{"formula": "PtSSe", "sg": "R-3m", "case": "sheet, 2 layers", "xc": "HSE06+D3", "computed bandgap [eV]": 1.89}
{"formula": "Cd₂Hg₄Zn₆Te₉Se₃", "sg": "Fmm2", "xc": "N12", "remark": "doubtful: the gap is so narrow that the bands may be crossed or inverted", "computed bandgap [eV]": 0.14}
{"formula": "K₂CN₂", "sg": "C2/m", "case": "(100) slab, film thickness 10.9 Å", "xc": "HISS", "computed bandgap [eV]": 3.35}
{"formula": "BaGeAs", "sg": "P6̄m2", "case": "(112̄0) slab, film thickness 13.7 Å", "xc": "r2SCAN+SOC", "computed bandgap [eV]": 0.00}